With r²SCAN on HSE06 geometries, we obtain for Ni_Al in 2H-aluminum nitride (charge -2, spin 1/2, about Cs symmetry, nucleus: N with 4 Al at 1.88 to 1.90 Å, 3.18 Å from the atom with the most spin) a quadrupolar coupling constant C_Q for nitrogen-14 of -0.07 MHz and an integrated spin magnetization in the atom's Voronoi volume of 0.009 electrons.